Computed values

[PET-OMat-S (machine-learned potential)] OsV2 in P-3m1: Voigt–Reuss–Hill shear modulus = 118.7 GPa, E_Hill = 308.2 GPa, C11 = 403.1 GPa, C12 = 175.5 GPa, C13 = 183.2 GPa, C33 = 404.8 GPa
[PET-OMat-S+D3(BJ) (machine-learned potential)] KPS2 in P-3m1: Voigt–Reuss–Hill shear modulus = 30.88 GPa, E_Hill = 77.14 GPa, C11 = 89.23 GPa, C12 = 28.45 GPa, C13 = 30.87 GPa, C33 = 103.8 GPa
[DFT-PBEsol] Ni3P4PdRu4 in P-43m: Voigt–Reuss–Hill shear modulus = 95.83 GPa, E_Hill = 254.0 GPa, maximum zone-centre phonon frequency ω_max of the modelled cell = 464.3 cm-1, energy of mixing ΔE_mix (reference states: RuPdP and RuNiP, both in space group F-43m) = 14.54 meV per atom, Poisson's ratio ν_H in the Hill approximation = 0.325, polycrystalline longitudinal sound velocity = 6.551 km/s
[PET-OMat-S (machine-learned potential)] CuRbTe in P-6m2: Voigt–Reuss–Hill shear modulus = 17.01 GPa, E_Hill = 42.03 GPa, C11 = 70.59 GPa, C12 = 21.96 GPa, C13 = 8.58 GPa, C33 = 36.21 GPa
[MACE-MPA-0 (machine-learned potential)] Mg2Zn2S3Te in Amm2: Voigt–Reuss–Hill shear modulus = 18.64 GPa, E_Hill = 49.81 GPa, Poisson's ratio ν_H in the Hill approximation = 0.336, polycrystalline longitudinal sound velocity = 4.662 km/s, shear sound speed (polycrystalline) = 2.315 km/s, θ_D^el = 267.9 K
[SevenNet-l3i5+D3(BJ) (machine-learned potential)] MgAu2F8 in C2/m (remark: doubtful: the cell is unstable against strain in DFT): Voigt–Reuss–Hill shear modulus = 9.94 GPa, E_Hill = 27.00 GPa, Poisson's ratio ν_H in the Hill approximation = 0.359
[SevenNet-0 (machine-learned potential)] Mo2SnTi in Ama2: Voigt–Reuss–Hill shear modulus = 60.14 GPa, E_Hill = 162.7 GPa, Poisson's ratio ν_H in the Hill approximation = 0.353, polycrystalline longitudinal sound velocity = 5.474 km/s, shear sound speed (polycrystalline) = 2.611 km/s, θ_D^el = 340.9 K
[PET-OMAD-S (machine-learned potential)] ordered MgSe0.5Te0.5 in R-3m: Voigt–Reuss–Hill shear modulus = 34.99 GPa, E_Hill = 86.37 GPa, relative energy vs. the R3m polymorph = -24.77 meV per atom, Poisson's ratio ν_H in the Hill approximation = 0.234, polycrystalline longitudinal sound velocity = 4.670 km/s, shear sound speed (polycrystalline) = 2.751 km/s
[DFT-PBEsol] InN4Sc2Y in P4mm: Voigt–Reuss–Hill shear modulus = 119.3 GPa, E_Hill = 293.7 GPa, C11 = 368.1 GPa, C12 = 78.61 GPa, C13 = 118.2 GPa
[DFT-PBEsol] Na3Ta2NbO9 in Cmmm: Voigt–Reuss–Hill shear modulus = 113.3 GPa, E_Hill = 286.4 GPa, Poisson's ratio ν_H in the Hill approximation = 0.264, polycrystalline longitudinal sound velocity = 7.659 km/s, shear sound speed (polycrystalline) = 4.339 km/s
[PET-MAD-S 1.6 (machine-learned potential)] Zn2PtAg in P4/mmm: Voigt–Reuss–Hill shear modulus = 43.57 GPa, E_Hill = 115.6 GPa, C11 = 190.7 GPa, C12 = 79.97 GPa, C13 = 91.84 GPa, C33 = 118.3 GPa
[DFT-PBEsol] F6MgW in Fm-3m: Voigt–Reuss–Hill shear modulus = 32.79 GPa, E_Hill = 86.70 GPa, C11 = 200.0 GPa, C12 = 21.75 GPa, C44 = 14.20 GPa, Poisson's ratio ν_H in the Hill approximation = 0.322
[PET-MAD-S 1.6 (machine-learned potential)] Zn2Cd4Te5Se in Cm: Voigt–Reuss–Hill shear modulus = 14.99 GPa, E_Hill = 40.18 GPa, maximum zone-centre phonon frequency ω_max of the modelled cell = 198.0 cm-1, energy of mixing ΔE_mix (reference states: Cd6Te5Se and Zn6Te5Se, both in space group Cm) = 7.170 meV per atom, Poisson's ratio ν_H in the Hill approximation = 0.340, polycrystalline longitudinal sound velocity = 3.307 km/s
[optB88-vdW] AgCl4K3 in Cmmm: Voigt–Reuss–Hill shear modulus = 10.51 GPa, E_Hill = 28.13 GPa, Poisson's ratio ν_H in the Hill approximation = 0.338, polycrystalline longitudinal sound velocity = 3.946 km/s, shear sound speed (polycrystalline) = 1.951 km/s
[PET-OMat-S (machine-learned potential)] CLuSSc in R3m: Voigt–Reuss–Hill shear modulus = 86.03 GPa, E_Hill = 206.9 GPa, C11 = 233.3 GPa, C12 = 60.66 GPa, C13 = 58.10 GPa, C33 = 223.0 GPa
[MACE-MPA-0 (machine-learned potential)] WPt in Amm2: Voigt–Reuss–Hill shear modulus = 108.9 GPa, E_Hill = 291.8 GPa, Poisson's ratio ν_H in the Hill approximation = 0.340, polycrystalline longitudinal sound velocity = 4.707 km/s, shear sound speed (polycrystalline) = 2.317 km/s, θ_D^el = 310.6 K
[PET-OMat-S (machine-learned potential)] Al4N3P in Pm-3m: Voigt–Reuss–Hill shear modulus = 134.1 GPa, E_Hill = 319.6 GPa, maximum zone-centre phonon frequency ω_max of the modelled cell = 685.0 cm-1, Poisson's ratio ν_H in the Hill approximation = 0.191, polycrystalline longitudinal sound velocity = 9.970 km/s, shear sound speed (polycrystalline) = 6.159 km/s
[PET-MAD-S 1.6 (machine-learned potential)] Ba2PbS3 in P-3m1: Voigt–Reuss–Hill shear modulus = 26.58 GPa, E_Hill = 66.74 GPa, C11 = 79.66 GPa, C12 = 24.46 GPa, C13 = 33.53 GPa, C33 = 66.68 GPa
[DFT-PBEsol] Ba3O9Sn2Ti in P-3m1: Voigt–Reuss–Hill shear modulus = 101.1 GPa, E_Hill = 250.7 GPa, C11 = 296.8 GPa, C12 = 94.13 GPa, C13 = 92.04 GPa
[PET-OMAD-S (machine-learned potential)] Ag2HgSiTe4 in I-42m: Voigt–Reuss–Hill shear modulus = 14.03 GPa, E_Hill = 38.12 GPa, C11 = 57.05 GPa, C12 = 39.13 GPa, C13 = 38.69 GPa, C33 = 56.38 GPa
[MACE-MPA-0 (machine-learned potential)] Br4Na2Pb in Cmmm: Voigt–Reuss–Hill shear modulus = 6.30 GPa, E_Hill = 16.04 GPa, Poisson's ratio ν_H in the Hill approximation = 0.272, polycrystalline longitudinal sound velocity = 2.236 km/s, shear sound speed (polycrystalline) = 1.251 km/s, θ_D^el = 128.3 K
[DFT-PBEsol] AgOP2Y2 in C2/m: Voigt–Reuss–Hill shear modulus = 45.33 GPa, E_Hill = 118.1 GPa, Poisson's ratio ν_H in the Hill approximation = 0.302, polycrystalline longitudinal sound velocity = 5.342 km/s, shear sound speed (polycrystalline) = 2.844 km/s, θ_D^el = 361.3 K
[PET-OMAD-S (machine-learned potential)] MgCu2Cd in Fm-3m: Voigt–Reuss–Hill shear modulus = 29.13 GPa, E_Hill = 78.63 GPa, C11 = 95.79 GPa, C12 = 82.78 GPa, C44 = 69.02 GPa, Poisson's ratio ν_H in the Hill approximation = 0.350
[MACE-MPA-0 (machine-learned potential)] YNiInSi2 in I-4m2: Voigt–Reuss–Hill shear modulus = 29.75 GPa, E_Hill = 81.26 GPa, C11 = 146.9 GPa, C12 = 82.86 GPa, C13 = 68.22 GPa, C33 = 174.7 GPa
[DFT-r2SCAN] In6AlP6Sb in R3m: Voigt–Reuss–Hill shear modulus = 32.06 GPa, E_Hill = 82.61 GPa, C11 = 113.5 GPa, C12 = 44.29 GPa, C13 = 35.91 GPa, C33 = 126.4 GPa
[PET-MAD-S 1.6+D3(BJ) (machine-learned potential)] Ag3NbSe4 in P-43m: Voigt–Reuss–Hill shear modulus = 9.56 GPa, E_Hill = 24.76 GPa, C11 = 44.03 GPa, C12 = 8.16 GPa, C44 = 6.10 GPa, Poisson's ratio ν_H in the Hill approximation = 0.295
[MACE-MPA-0 (machine-learned potential)] Bi3GaO in Pm-3m (remark: doubtful: the cell is unstable against strain in DFT): Voigt–Reuss–Hill shear modulus = 10.10 GPa, E_Hill = 28.95 GPa, C11 = 105.3 GPa, C12 = 56.12 GPa, C44 = 5.01 GPa, Poisson's ratio ν_H in the Hill approximation = 0.433
[DFT-PBEsol] Al5As3O3 in Pmm2: Voigt–Reuss–Hill shear modulus = 31.06 GPa, E_Hill = 81.81 GPa, Poisson's ratio ν_H in the Hill approximation = 0.317, polycrystalline longitudinal sound velocity = 6.008 km/s, shear sound speed (polycrystalline) = 3.110 km/s, θ_D^el = 387.3 K
[PET-MAD-S 1.6 (machine-learned potential)] CsMgBeI5 in P1: Voigt–Reuss–Hill shear modulus = 4.78 GPa, E_Hill = 12.02 GPa, Poisson's ratio ν_H in the Hill approximation = 0.258, polycrystalline longitudinal sound velocity = 1.920 km/s, shear sound speed (polycrystalline) = 1.096 km/s, θ_D^el = 104.5 K
[PET-OMAD-S+D3(BJ) (machine-learned potential)] InGa3Al2P6 in Pmm2: Voigt–Reuss–Hill shear modulus = 40.01 GPa, E_Hill = 103.3 GPa, Poisson's ratio ν_H in the Hill approximation = 0.291, Vickers hardness predicted by an empirical model = 6.041 GPa, polycrystalline longitudinal sound velocity = 5.969 km/s, shear sound speed (polycrystalline) = 3.241 km/s
[PET-MAD-S 1.6 (machine-learned potential)] BiGa2Rh4SbTa4 in I-4: Voigt–Reuss–Hill shear modulus = 74.44 GPa, E_Hill = 195.6 GPa, C11 = 261.5 GPa, C12 = 132.5 GPa, C13 = 130.8 GPa, C33 = 263.1 GPa
[PET-OMAD-S (machine-learned potential)] AgBaP in P63/mmc: Voigt–Reuss–Hill shear modulus = 31.54 GPa, E_Hill = 79.06 GPa, C11 = 113.3 GPa, C12 = 36.54 GPa, C13 = 32.41 GPa, C33 = 67.69 GPa